Crystal  Space group  System  Theory  Lowest ω<sub>opt</sub>(Γ) (< 0 if imaginary) [cm⁻¹]
rhombohedral intermetallic WAl<sub>5</sub>  R32  -  AM05  160.9
tetragonal In<sub>2</sub>Al<sub>2</sub>SbAs<sub>3</sub>  P-4m2  +1.5% axial strain along [001] at fixed cross-section  DFT-LDA  37.39
orthorhombic lutetium gallium nitride (LuGa<sub>2</sub>N<sub>3</sub>)  Imm2  lattice parameters set to LuAl<sub>2</sub>N<sub>3</sub> values  r2SCAN meta-GGA  107.1
Ca2BiBr  R-3m  +1% uniaxial strain along [0001]  DFT-LDA  50.14